At the HISS level, a (100)-oriented Sr2MnO3Cl surface [P4/nmm, No. 129] (3.9 Å film) (remark: doubtful: the result may have an error that comes from the set-up or the analysis) shows a largest atomic spin magnetic moment of 3.402 Bohr magnetons. According to HSE06, an isolated sheet of BeTlSbCl6 [P3, No. 143] (2 layers) has a calculated min. direct gap of 3.684 eV.